Crystal	Case	Functional	Remark	E_vac − E_VBM [eV]
silver fluoride	sheet, -1% equibiaxial in-plane strain	HSE06	-	7.0
scandium chloride	sheet	r²SCAN	-	8.6
antimony trisulfide	sheet	HSE06@PBE	-	5.9
Ge2Bi2S5	sheet, constrained to the Ge2Bi2Se5 lattice	LDA	-	6.1
ordered SnSe0.5Te0.5	sheet, -1% equibiaxial in-plane strain	HSE12s	-	4.3
WSeTe	sheet	rev-vdW-DF2	-	4.7
HfSn2S6	sheet, +2.4% biaxial strain in its plane	GGA-PBEsol	-	6.7
GeBiSbTe4	sheet, +1.2% equibiaxial in-plane strain	HLE17	doubtful	6.5
Sn4Se3Te	sheet, +0.75% biaxial strain in its plane	r²SCAN	-	4.7
tin disulfide	sheet	LDA	-	6.9
TiSn3Se8	sheet, uniaxial strain of +1.5% in the sheet plane, transverse to the shortest primitive vector	MS0	-	6.0
zirconium disulfide	sheet, constrained to the SnS2 lattice	MS2	-	6.7
PbFCl	sheet	r²SCAN	-	7.6
W2MoS6	sheet	HSE06	-	6.2
InGa2TeSe2	sheet, +3% in-plane uniaxial strain perpendicular to the shortest lattice vector, other dimensions fixed	r²SCAN	doubtful	5.5
Hf3TiS8	sheet, -3% biaxial strain in its plane	r²SCAN	-	6.3
PbFI	sheet	LDA	-	6.7
BiSbSeTe2	sheet	r²SCAN	doubtful	5.8
ZrO2	sheet	r²SCAN	-	8.2
ordered As2S1.5Te1.5	sheet	r²SCAN	doubtful	6.0
ordered W0.5Mo0.5S1.5Te0.5	sheet, +3.2% equibiaxial in-plane strain	GGA-PBEsol	doubtful	5.7